Simulation summary

HSE06 on r2SCAN+rVV10 geometries gives an unsupported 4-cation-layer HfO2 (100) slab cleaved from the centrosymmetric orthorhombic Pbcn phase (indices defined for lattice constants 4.9, 5.7, 5.2 Å, nothing adsorbed) (remark: this method missed its lab check; the k-mesh can miss a band edge) an ionisation energy (from the bulk band edge, mean of both faces) of 8.89 eV.